Computed values

| Formula | Symmetry | Case | Theory | Remark | Result |
|---|---|---|---|---|---|
| Ti₄CSb₂P | P3̄m1 | - | LDA | - | volume 16 Å³ per atom |
| Nb₄C₂SeSTe₂ | Cm | - | PET-OMat-S (machine-learned potential) | doubtful: it includes the strain energy of another functional's geometry | formation energy -0.7 eV per atom |
| SrGeP2O8 | C2/m | - | r²SCAN+D3(BJ) | - | static dielectric constant 10 |
| intermetallic La₂Au₄ZnCd₃ | C222 | - | MACE-MPA-0 (machine-learned potential) | - | formation energy -0.5 eV per atom |
| intermetallic TaPd₂Ni | P4/mmm | (001) in-plane biaxial strain of -2.4% | r²SCAN | - | magnetic moment 0.2 μB per atom |
| Ti4TaPd3 | P4/mmm | - | LDA (VWN) | - | density of states within about 0.2 eV of the Fermi level 1.184 states/eV per atom |
| Ga₂B₄As₃Sb₃ | P3m1 | +2% biaxial strain in (0001), no Poisson relaxation | r²SCAN | - | mean distance to the nearest neighbour 2.247 Å; shortest distance from B to its first shell of neighbours 2.075 Å; longest distance from B to its first shell of neighbours 2.333 Å |
| intermetallic MgRh₃In₂ | P3̄m1 | - | LDA | doubtful: it includes the strain energy of another functional's geometry | formation energy -0.5 eV per atom |
| MgLaScCd | F-43m | +1% uniaxial strain along [100] | r²SCAN | - | lowest optical phonon at the zone centre (negative if imaginary) 95.41 cm⁻¹ |
| Sn₄AuAgMg₂Ba₄ | Imm2 | - | rev-vdW-DF2 | doubtful: it includes the strain energy of another functional's geometry | formation energy -0.6 eV per atom |
| In₃Ga₂As₂Bi₃ | R3m | - | r²SCAN | - | density 6.577 g/cm³; mean distance to the nearest neighbour 2.659 Å; lattice constant a 4.482 Å; lattice constant c 54.88 Å; mean distance from the Bi site to its 4 nearest neighbours 2.799 Å |
| intermetallic CaNiAg | Imma | - | rev-vdW-DF2 | - | density of states within about 0.2 eV of the Fermi level 0.474 states/eV per atom |
| Ca2NiPd | Fm-3m | - | HSE06 | - | calculated band gap 0.0 eV |
| intermetallic Ca₂NiPtGa | Imm2 | pressure: 4.5 GPa | PBEsol | - | density of states within about 0.2 eV of the Fermi level 0.507 states/eV per atom |
| HfTiSi | P4/nmm | +2.4% uniaxial strain along [110] | PBEsol | - | volume 17 Å³ per atom |
| Sc2CoAg | P4/mmm | at 6 GPa | MS-PBEl | - | volume 17 Å³ per atom |